First-principles data

## Li2Lu2Y4N7 (space group R3m)
r2SCAN meta-GGA results
remark: the magnetic order is undecided
maximum local magnetic moment: 0.15 μ_B
magnetisation μ0M: 0.03 T
absolute DOS spin polarization at EF: 45 %
E(lowest non-FM order) − E(FM): 1 meV per magnetic atom

## W3Si2O13 (space group P-1)
r2SCAN+U results
remark: without LO-TO splitting
highest Γ-point phonon frequency: 1220 cm⁻¹

## Ag3Mg2O3 (space group R-3m)
r2SCAN meta-GGA results
calculated density: 7.22 g cm⁻³
energy relative to competing phases: 64 meV per atom
cohesive energy: 4.06 eV atom⁻¹
density of states at the Fermi energy: 0.17 per eV per atom

## Zn5GeAs2S4 (space group P-4m2)
r2SCAN meta-GGA results
calculated density: 4.56 g cm⁻³
energy relative to competing phases: 22 meV per atom
cohesive energy: 3.11 eV atom⁻¹

## UB12 (space group Fm-3m)
r2SCAN, with independent particles results
extinction coefficient κ of the film at a wavelength of 365 nm: 2.79
film refractive index at 365 nm: 2.59

## HgGaAlSiAs4 (010) (space group Pc)
r2SCAN meta-GGA results
surface energy: 0.54 J/m^2

## Y3CoO (space group Pnma)
r2SCAN meta-GGA results
formation energy per atom: -1.31 eV atom⁻¹

## La6Ni6P16S (space group Cm)
r2SCAN meta-GGA results
shear modulus of elasticity: 63 GPa
Young's modulus: 157 GPa

## GaVO3 (space group P-1), temperature: 300
Boltzmann equation in PET-OMat, on a structure that the potential relaxed and DFT didn't results
remark: without scattering by spins
BTE-calculated LTC along the b axis at 300 K using a machine-learning force field (MLFF): 16.36 W m⁻¹ K⁻¹
MLIP-based BTE lattice thermal conductivity along c at 300 K: 15.05 W m⁻¹ K⁻¹

## RbTlCu2Ge2S6 (210) (space group P4cc)
r2SCAN meta-GGA results
remark: perhaps lowered by a distortion
surface energy: 0.26 J/m^2

## Na5(CN2)2(N3) (space group I4/mmm)
r2SCAN meta-GGA results
electronic part of the relative permittivity (εel): 2.70
lowest optical phonon frequency: 95 cm⁻¹
max. Gamma-point phonon frequency (incl. LO/TO splitting): 2215 cm⁻¹
polar coupling factor 1/ε(∞) − 1/ε(0): 0.220

## ordered Sr0.5Ca0.5MnBiH (102) (space group P4mm)
r2SCAN meta-GGA results
surface energy: 0.51 J/m^2

## ordered Sn0.25Ge0.25Si0.5 (010) (space group I212121)
r2SCAN meta-GGA results
surface energy: 1.06 J/m^2

## wolframite-type NiMoO4 (space group P2/c)
r2SCAN+U results
formation energy per atom: -1.74 eV atom⁻¹
measured: NiMoO4 (C2/m): formation enthalpy = -251.3 kcal/mol (298 K)

## V6IrSi (space group Pm-3)
r2SCAN meta-GGA results
electrical resistivity due to phonon scattering at 300 K in the direction of highest conductivity, calculated with r²SCAN: 91.32 μΩ cm
ratio of the largest to the smallest principal resistivity calculated with r2SCAN: 1.00
phonon contribution to the resistivity at 77 K (Ziman formula, r2SCAN meta-GGA): 9.09 μΩ cm
temperature coefficient of the phonon-limited resistivity at 300 K in r2SCAN: 0.390 % per K
Drude relaxation time at 300 K (r2SCAN): 5.2 fs
unscreened plasma frequency ωp from the r²SCAN functional: 3.20 eV

## BaSn2Bi2 (space group R-3m)
HSE06 with spin-orbit coupling results
signed inversion gap at the HSE06 level (positive if normal, negative if inverted): -0.42 eV

## BaHf(BO3)2 (space group R-3)
r2SCAN, of the electrons alone, at long wavelengths results
n_max − n_min: 0.132
optical refractive index: 1.787

## Pb7Bi4Te11Se2 (space group C2/m)
r2SCAN+rVV10 results
κL along the highest-κ direction at 300 K (r2SCAN, BTE): 0.67 W m⁻¹ K⁻¹

## TiPt7BeSi (114) (space group I4mm)
r2SCAN meta-GGA results
surface energy: 1.92 J/m^2

## Cu2BeSiS4 (space group I-42m)
r2SCAN meta-GGA results
mean atomic volume: 16.6 Å³/atom

## NiPtO3 (space group R-3), temperature: 300
r2SCAN+U results
4-phonon to total scattering rate ratio τ_4ph⁻¹/τ_tot⁻¹ for heat-carrying modes (phonon BTE, r2SCAN+U, 300 K): 4.5 %
thermal-conductivity-weighted median phonon mean free path Λ50 at 300 K (Boltzmann transport, r2SCAN with Hubbard U): 129.3 nm

## Ir2S3 (space group Pbcn)
HSE06 hybrid DFT results
calculated band gap Eg: 1.78 eV

## Al2GeTe4 (space group R-3m)
HSE06+D3 results
mean atomic volume: 29.5 Å³/atom

## BP (space group P63mc)
r2SCAN+rVV10 results
calculated density: 2.99 g cm⁻³
energy relative to competing phases: -303 meV per atom
cohesive energy: 5.42 eV atom⁻¹
measured: BP (F-43m): density = 2.9 g/cm³, cohesive energy = 984 kJ/mol (heats of formation)